Compound; Space group; Theory; Result
Li2Sn(OH)6·2H2O; P21/c; r2SCAN+rVV10; "Li-projected mean phonon frequency 430 cm⁻¹; Sn-projected mean phonon frequency 194 cm⁻¹; O-projected mean phonon frequency 419 cm⁻¹; H-projected mean phonon frequency 1682 cm⁻¹"
GaAlAsP; #160; DFT-r2SCAN; "Ga-projected mean phonon frequency 171 cm⁻¹; Al-projected mean phonon frequency 318 cm⁻¹; As-projected mean phonon frequency 185 cm⁻¹; P-projected mean phonon frequency 304 cm⁻¹"
magnesium metagermanate ilmenite; -; DFT-r2SCAN; "Mg-projected mean phonon frequency 335 cm⁻¹; Ge-projected mean phonon frequency 289 cm⁻¹; O-projected mean phonon frequency 505 cm⁻¹"
Zr3Ni4Sb2As2; #121; DFT-r2SCAN; "Zr-projected mean phonon frequency 186 cm⁻¹; Ni-projected mean phonon frequency 191 cm⁻¹; Sb-projected mean phonon frequency 154 cm⁻¹; As-projected mean phonon frequency 164 cm⁻¹"
BaAg(CO3)2; C2/c; DFT-r2SCAN; "average phonon frequency 499 cm⁻¹; θ_D (from mean phonon frequency) 957 K; maximum phonon gap width Δω_max 350 cm⁻¹; ZPVE 92.8 meV atom⁻¹; specific heat c_v at 298 K 0.453 J/(g K)"
C4H14F5N2Sc; #72; r2SCAN+rVV10; "N-projected mean phonon frequency 735 cm⁻¹; H-projected mean phonon frequency 1740 cm⁻¹; Sc-projected mean phonon frequency 305 cm⁻¹; C-projected mean phonon frequency 815 cm⁻¹; F-projected mean phonon frequency 245 cm⁻¹"
MgMnSnO4; #74; r2SCAN+U; "Mg-projected mean phonon frequency 319 cm⁻¹; Mn-projected mean phonon frequency 202 cm⁻¹; Sn-projected mean phonon frequency 208 cm⁻¹; O-projected mean phonon frequency 434 cm⁻¹"
potassium tellurate(IV); #147; DFT-r2SCAN; "K-projected mean phonon frequency 126 cm⁻¹; Te-projected mean phonon frequency 171 cm⁻¹; O-projected mean phonon frequency 362 cm⁻¹"
LiCa3SbO6; #167; DFT-r2SCAN; "Li-projected mean phonon frequency 278 cm⁻¹; Ca-projected mean phonon frequency 220 cm⁻¹; Sb-projected mean phonon frequency 252 cm⁻¹; O-projected mean phonon frequency 395 cm⁻¹"
Ag2TiSiO5; #129; DFT-r2SCAN; "Ag-projected mean phonon frequency 67 cm⁻¹; Ti-projected mean phonon frequency 338 cm⁻¹; Si-projected mean phonon frequency 569 cm⁻¹; O-projected mean phonon frequency 451 cm⁻¹"
AgC3N2H6S; #2; r2SCAN+rVV10; "Ag-projected mean phonon frequency 66 cm⁻¹; C-projected mean phonon frequency 793 cm⁻¹; N-projected mean phonon frequency 574 cm⁻¹; H-projected mean phonon frequency 1717 cm⁻¹; S-projected mean phonon frequency 237 cm⁻¹"
LaPdGa6; P4/mmm; DFT-r2SCAN; "La-projected mean phonon frequency 91 cm⁻¹; Pd-projected mean phonon frequency 135 cm⁻¹; Ga-projected mean phonon frequency 147 cm⁻¹"
La2(HPO3)3·2H2O; #2; DFT-r2SCAN; "La-projected mean phonon frequency 132 cm⁻¹; H-projected mean phonon frequency 1563 cm⁻¹; P-projected mean phonon frequency 583 cm⁻¹; O-projected mean phonon frequency 448 cm⁻¹"
FeSi-type ruthenium monosilicide; -; DFT-r2SCAN; "Ru-projected mean phonon frequency 212 cm⁻¹; Si-projected mean phonon frequency 329 cm⁻¹"
weberite-type Ho3TaO7; -; DFT-r2SCAN; "Ho-projected mean phonon frequency 135 cm⁻¹; Ta-projected mean phonon frequency 183 cm⁻¹; O-projected mean phonon frequency 432 cm⁻¹"
Ba2YAg5S6; #12; DFT-r2SCAN; "Ag-projected mean phonon frequency 79 cm⁻¹; Ba-projected mean phonon frequency 86 cm⁻¹; Y-projected mean phonon frequency 131 cm⁻¹; S-projected mean phonon frequency 214 cm⁻¹"
CdAsP; I212121; DFT-r2SCAN; "Cd-projected mean phonon frequency 92 cm⁻¹; As-projected mean phonon frequency 169 cm⁻¹; P-projected mean phonon frequency 289 cm⁻¹"
TlCu(CO3)(OH); #176; r2SCAN+rVV10; "Tl-projected mean phonon frequency 55 cm⁻¹; Cu-projected mean phonon frequency 203 cm⁻¹; H-projected mean phonon frequency 1649 cm⁻¹; C-projected mean phonon frequency 976 cm⁻¹; O-projected mean phonon frequency 483 cm⁻¹"
Pt5TlSi; #123; DFT-r2SCAN; "Pt-projected mean phonon frequency 103 cm⁻¹; Tl-projected mean phonon frequency 97 cm⁻¹; Si-projected mean phonon frequency 332 cm⁻¹"
Sr5Sb3F; #140; r2SCAN+rVV10; "Sr-projected mean phonon frequency 104 cm⁻¹; Sb-projected mean phonon frequency 93 cm⁻¹; F-projected mean phonon frequency 241 cm⁻¹"
GdMnGe2O7; #67; r2SCAN+U; "Gd-projected mean phonon frequency 144 cm⁻¹; Mn-projected mean phonon frequency 269 cm⁻¹; Ge-projected mean phonon frequency 289 cm⁻¹; O-projected mean phonon frequency 474 cm⁻¹"
Sr4P2Se; #227; r2SCAN+rVV10; "Sr-projected mean phonon frequency 113 cm⁻¹; P-projected mean phonon frequency 215 cm⁻¹; Se-projected mean phonon frequency 104 cm⁻¹"
V3Al; Pm-3n; DFT-r2SCAN; "V-projected mean phonon frequency 192 cm⁻¹; Al-projected mean phonon frequency 309 cm⁻¹"
Ca2PtAlO6; #14; DFT-r2SCAN; "Ca-projected mean phonon frequency 216 cm⁻¹; Pt-projected mean phonon frequency 207 cm⁻¹; Al-projected mean phonon frequency 364 cm⁻¹; O-projected mean phonon frequency 438 cm⁻¹"